* orthorhombic ZnMg2Ca (space group Cmcm, no. 63): r²SCAN real dielectric function ε_1(633 nm) -18, imaginary permittivity ε″ at 633 nm 21
* rhombohedral AlZn8Ca3 (space group R3m, no. 160): r²SCAN real dielectric function ε_1(633 nm) -24, imaginary permittivity ε″ at 633 nm 27
* Sc2RuPt (space group P4/mmm): r²SCAN real dielectric function ε_1(633 nm) -6.2, imaginary permittivity ε″ at 633 nm 15
* orthorhombic Rh5Nb2Zr (space group Pbam, no. 55): r²SCAN real dielectric function ε_1(633 nm) 4.0, imaginary permittivity ε″ at 633 nm 31
* hexagonal Sn3CuZr5 (space group P6_3/mcm, no. 193): r²SCAN real dielectric function ε_1(633 nm) 6.9, imaginary permittivity ε″ at 633 nm 16
* La6RhIrPt2 (space group R3): r²SCAN real dielectric function ε_1(633 nm) -0.34, imaginary permittivity ε″ at 633 nm 14
* tetragonal CoScBC (space group P4/nmm, no. 129): r²SCAN real dielectric function ε_1(633 nm) 0.68, imaginary permittivity ε″ at 633 nm 19
* monoclinic BiSc6As2Te3 (space group C2/m, no. 12): r²SCAN real dielectric function ε_1(633 nm) 6.4, imaginary permittivity ε″ at 633 nm 8.6
* orthorhombic Rh2Ca3Ge7 (space group Cmmm, no. 65): r²SCAN real dielectric function ε_1(633 nm) -6.4, imaginary permittivity ε″ at 633 nm 15
* Ca3Pd2Pt (space group Cmmm): r²SCAN real dielectric function ε_1(633 nm) -13, imaginary permittivity ε″ at 633 nm 10
* rhombohedral InCu2RuSc4 (space group R-3m, no. 166): r²SCAN real dielectric function ε_1(633 nm) 3.9, imaginary permittivity ε″ at 633 nm 14
* rhombohedral Zr2BSe (space group R-3m, no. 166): r²SCAN real dielectric function ε_1(633 nm) 8.2, imaginary permittivity ε″ at 633 nm 11
* Sc3TaCo4 (space group Pmmm): r²SCAN real dielectric function ε_1(633 nm) 12, imaginary permittivity ε″ at 633 nm 16
* tetragonal InCu2LaGe (space group P4/nmm, no. 129): r²SCAN real dielectric function ε_1(633 nm) 1.6, imaginary permittivity ε″ at 633 nm 16
* rhombohedral Zn9Ag2La (space group R-3m, no. 166): r²SCAN real dielectric function ε_1(633 nm) -7.8, imaginary permittivity ε″ at 633 nm 39
* orthorhombic ZrHf2Si (space group Cmcm, no. 63): r²SCAN real dielectric function ε_1(633 nm) -1.6, imaginary permittivity ε″ at 633 nm 23
* tetragonal ZnFe2Ti (space group P4/mmm, no. 123): r²SCAN real dielectric function ε_1(633 nm) 0.16, imaginary permittivity ε″ at 633 nm 25
* ScZrRuRh (space group F-43m): r²SCAN real dielectric function ε_1(633 nm) 0.15, imaginary permittivity ε″ at 633 nm 16
* hexagonal Sn2Hf6P (space group P-62m, no. 189): r²SCAN real dielectric function ε_1(633 nm) 4.0, imaginary permittivity ε″ at 633 nm 23
* monoclinic AlAu2Ca8 (space group C2/m, no. 12): r²SCAN real dielectric function ε_1(633 nm) -8.5, imaginary permittivity ε″ at 633 nm 10
* Mg3PtCu2 (space group P-3m1): r²SCAN real dielectric function ε_1(633 nm) -17, imaginary permittivity ε″ at 633 nm 13
* hexagonal NbSrGe3 (space group P6_3/mmc, no. 194): r²SCAN real dielectric function ε_1(633 nm) 5.4, imaginary permittivity ε″ at 633 nm 21
* Zn11GaSn (space group C2/m): r²SCAN real dielectric function ε_1(633 nm) -47, imaginary permittivity ε″ at 633 nm 26
* orthorhombic PtRuNiNb (space group Pmmm, no. 47): r²SCAN real dielectric function ε_1(633 nm) 3.3, imaginary permittivity ε″ at 633 nm 47
* tetragonal Ga2AuBaGe (space group I-4m2, no. 119): r²SCAN real dielectric function ε_1(633 nm) -3.6, imaginary permittivity ε″ at 633 nm 19
* C15 Laves phase Ru2Gd (space group Fd-3m, no. 227): r²SCAN real dielectric function ε_1(633 nm) -16, imaginary permittivity ε″ at 633 nm 39
* orthorhombic ZnIrFe (space group Imm2, no. 44): r²SCAN real dielectric function ε_1(633 nm) 0.49, imaginary permittivity ε″ at 633 nm 23
* hexagonal Ir3DyB2 (space group P6/mmm, no. 191): r²SCAN real dielectric function ε_1(633 nm) 8.9, imaginary permittivity ε″ at 633 nm 17
* orthorhombic Zn6ZrHf5 (space group Immm, no. 71): r²SCAN real dielectric function ε_1(633 nm) 6.5, imaginary permittivity ε″ at 633 nm 27
* MnPd7P2 (space group I4/mmm): r²SCAN real dielectric function ε_1(633 nm) -2.0, imaginary permittivity ε″ at 633 nm 21
* tetragonal Ag2Pd9Y (space group P4/mmm, no. 123): r²SCAN real dielectric function ε_1(633 nm) -8.3, imaginary permittivity ε″ at 633 nm 17
* hexagonal GaHgTi4N2 (space group P-6m2, no. 187): r²SCAN real dielectric function ε_1(633 nm) -0.13, imaginary permittivity ε″ at 633 nm 21